How well do first-principles methods describe NaCl-type ZrS?

### Lattice constant a
| source | value | notes |
|---|---|---|
| measured | 5.25 Å | cF8 |
| r2SCAN | 5.224 Å | calculated |
| PBEsol | 5.161 Å | calculated |
| PBE | 5.228 Å | calculated |

### Band gap
| source | value | notes |
|---|---|---|
| measured | 0 eV | NaCl type, a metal, no gap |
| r2SCAN | 0.00 eV | calculated |
| HSEsol | 0.00 eV | calculated |
| HSE06 | 0.00 eV | calculated |
| r²SCAN+rVV10 | 0.00 eV | calculated |
| AM05 | 0.00 eV | calculated |
| GFN1-xTB (tight binding) | 0.00 eV | calculated |
| revPBE | 0.00 eV | calculated |
| LAK | 0.00 eV | calculated |
| PBE | 0.00 eV | calculated |
| PBEsol | 0.00 eV | calculated |
| BLYP | 0.00 eV | calculated |
| LDA | 0.00 eV | calculated |
| MS0 | 0.00 eV | calculated |
| WC | 0.00 eV | calculated |